Simulation summary

r2SCAN gives the (010) surface of KCu2S3 (space group Cmcm) a specific surface energy of 0.25 J/m2.
r2SCAN gives the (103) surface of Ti12SnSb3 (space group Pmmm) a specific surface energy of 1.68 J/m2.
r2SCAN gives the (100) surface of SrInAlTe4 (space group P4/nbm, No. 125) a specific surface energy of 0.21 J/m2.
r2SCAN gives the (0001) surface of Li4Sn3Se8 (space group R-3m, No. 166) (remark: may be polar) a specific surface energy of 0.31 J/m2.
r2SCAN+rVV10 gives the (011) surface of RbNa2Bi (space group Pmmn, No. 59) a specific surface energy of 0.27 J/m2.
r2SCAN predicts that the (110) surface of Hg3CdTe4 (space group P-43m) has a specific surface energy of 0.18 J/m2.
r2SCAN gives the (11-20) surface of Ag3Au3In (space group P63/m, No. 176) a specific surface energy of 0.86 J/m2.
r2SCAN predicts that the (001) surface of Mo4N3 (space group Imm2) has a specific surface energy of 2.52 J/m2.